| Crystal | Symmetry | Case | Method | Remark | Summed spin population Σρ(Hf) [electrons] | Summed spin population Σρ(O) [electrons] | Summed spin population Σρ(Sn) [electrons] | Summed spin population Σρ(W) [electrons] |
|---|---|---|---|---|---|---|---|---|
| monoclinic HfO2 | P21/c, No. 14 | W_{Hf}-Sn_{Hf}, charge state -1, total spin 1/2, approximate point group C1 | DD-PBE0 on HSE06 geometries | this charge is never the stable one; may be spin-contaminated | -0.01 | -0.06 | -0.37 | 1.44 |